DFT results

With r2SCAN+rVV10, we obtain for NaSc18S21 in P-62m a G of 32 GPa and a modulus of elasticity of 80 GPa. With DFT-r2SCAN, we obtain for a dilute As solute in NiPd3Si4 in P21/m a dilute heat of solution of As of 0.61 eV, a ΔH_sol(As) at saturation of 0.85 eV, a lattice volume change per dissolved arsenic atom of 3.5 Å3 and a change in heat of solution ΔH_sol on going from the elemental reference to saturation of 0.25 eV. Calculations on ZnHf6N3 in P21/m with DFT-r2SCAN yield an E_f of -1.20 eV/atom. With DFT-r2SCAN, we obtain for Lu6Nb3C8 in P-31m a total magnetic moment per atom of 0.05 Bohr magnetons per atom. With DFT-r2SCAN, we obtain for a dilute Cu solute in Co3Ni in Pm-3m a dilute heat of solution of Cu of 0.37 eV, a ΔH_sol(Cu) at saturation of 0.37 eV, a lattice volume change per dissolved copper atom of 0.9 Å3 and a change in heat of solution ΔH_sol on going from the elemental reference to saturation of 0.00 eV. With DFT-r2SCAN, we obtain for Zr2SiAsSe2 in Pmmm a total magnetic moment per atom of 0.00 Bohr magnetons per atom. Calculations on Gd3Bi5O12 in I-43m with DFT-r2SCAN (remark: the magnetic order is undecided) yield a total magnetic moment per atom of 0.35 Bohr magnetons per atom. Calculations on Cs8Sn7PoI8O48 in P3 with r2SCANh yield a V/N of 18.4 Å³ per atom.